Computed values

Calculations on a (110) slab of MnAgAl2 (space group P4/mmm) (7.9 Å film) with PBEsol yield a net magnetization of 0.7 Bohr magnetons per atom.
Calculations on NaPrO2 (space group I41/amd) with HSE06 yield a net magnetization of 0.5 Bohr magnetons per atom.
Calculations on the (010) surface of Zr3TiVN5 (space group Imm2) (6.7 Å film) with HSE06 (remark: not the ground state) yield a net magnetization of 0.3 Bohr magnetons per atom.
With r2SCAN, we obtain for MnIr4 (space group I4/m) (remark: not the ground state) a net magnetization of 0.7 Bohr magnetons per atom.
Calculations on a (0001) slab of TaCo2Ni (space group R-3m) (6.2 Å film) with LDA+SOC yield a net magnetization of 0.3 Bohr magnetons per atom.
Calculations on a (10-10) slab of URuGa (space group P-62m) (5.8 Å film) with PBEsol yield a net magnetization of 0.6 Bohr magnetons per atom.
Calculations on the (11-20) surface of BaMnPtO6 (space group P312) (10.2 Å film) with TASK yield a net magnetization of 0.1 Bohr magnetons per atom.
With PBEsol, we obtain for a (110) slab of Ti2Ag3 (space group P4/nmm) (7.1 Å film) a net magnetization of 0.3 Bohr magnetons per atom.
Calculations on RuRhCoAl (space group P3m1) with r2SCAN yield a net magnetization of 0.7 Bohr magnetons per atom.
With PBEsol, we obtain for the (110) surface of Ti2MoMn3 (space group P4/mmm) (4.2 Å film) a net magnetization of 0.5 Bohr magnetons per atom.
With r2SCAN, we obtain for a (10-10) slab of Co4ZnGa3 (space group R-3m) (3.5 Å film) a net magnetization of 0.7 Bohr magnetons per atom.
With r2SCAN, we obtain for a (110) slab of CoPt3Cu2 (space group Pmm2) (6.5 Å film) a net magnetization of 0.5 Bohr magnetons per atom.